We ran HSE06 with independent particles on CuGa4As3Se2 (space group I-4m2) (wavelength: 248) and found that its HSE06 absorption coefficient at 248 nm is 101.41 per μm and its electronic contribution to the relative permittivity from HSE06 bands at the independent-particle level is 8.68.